Mn2Hg3Se2Te3 (C2/m) / r2SCAN / E_f -0.26 eV atom⁻¹